Within PBE, WMoO6 [Pc] (+1.2% shear strain between [001] and [010]) is found to have a calculated energy band gap of 1.43 eV.

Within GFN1-xTB (tight binding), WMoS$_2$Se$_2$ [P$\bar{6}$m2] (-1.5% biaxial strain in the (0001) plane) (remark: doubtful: it relaxed to a cell whose proportions differ from the given one's by over 8%) is found to have an average volume per atom of 17.7 Å³ per atom.